Computed values

At the r²SCAN level, Zr2Ir5Ga (Pbam) shows an absorption of a small sphere in water (400 to 700 nm) of 7.0 μm²/μm³ and an absorption of a small sphere in water (700 to 1350 nm) of 3.7 μm²/μm³.
At the r²SCAN level, Sr3ZnAl3Ge2 (P-62m) shows a field gradient Vzz (Ge) of -17.1 ×10²¹ V/m², a field gradient's asymmetry (Ge) of 0.00, a quadrupole coupling size (Ge) of 80.9 MHz and a highest NQR line (Ge) of 13.5 MHz.
At the r²SCAN level, IrCo4Hf (F-43m, #216) shows a bulk modulus of 221 GPa.
At the r²SCAN+rVV10 level, Cs4HgCl6 (P4/mnc) shows a field gradient Vzz (Cs) of -6.54 ×10²¹ V/m², a field gradient's asymmetry (Cs) of 0.36, a quadrupole coupling size (Cs) of 0.543 MHz and a highest NQR line (Cs) of 0.115 MHz.
At the r²SCAN level, Mn3Al (I4/mmm) shows an elastic constant (C11) of 157 GPa, an elastic constant (C12) of 83.3 GPa, an elastic constant (C13) of 68.6 GPa, an elastic constant (C33) of 147 GPa, an elastic constant (C44) of 110 GPa and an elastic constant (C66) of 97.8 GPa.
According to r²SCAN+rVV10, Sn3AgSe6 (R3, #146) has a shear modulus of 18.3 GPa, a Young's modulus of 48.8 GPa, a Poisson ratio of 0.34, a density of 6.04 g/cm³, a hydrostatic bulk modulus of 47.1 GPa and a universal anisotropy index of 0.66.
According to r²SCAN, Sc2Pd5Cu (Pbam) has a field gradient Vzz (Sc) of -0.27 ×10²¹ V/m², a field gradient's asymmetry (Sc) of 0.12, a quadrupole coupling size (Sc) of 1.44 MHz, a highest NQR line (Sc) of 0.309 MHz, a field gradient Vzz (Cu) of -3.24 ×10²¹ V/m² and a field gradient's asymmetry (Cu) of 0.49.
At the r²SCAN level, CuPdSr (Imma, #74) shows a formation energy of -0.36 eV/atom.
According to r²SCAN, La2Au3Zn2 (Cmcm) has a states at Fermi level with spin-orbit coupling of 0.60 per eV per atom.
According to r²SCAN, Rh3Sm7 (P63mc, #186) has a nearest neighbours (Sm–Rh) of 2.84 Å.
At the r²SCAN+rVV10 level, InAgTe2 (Pna21, #33) shows a distance to the next valence band of 0.01 eV.
According to r²SCAN + SOC, AgNaRbCl3 (P21/m, #11) has a r2SCAN gap with the coupling of 3.00 eV.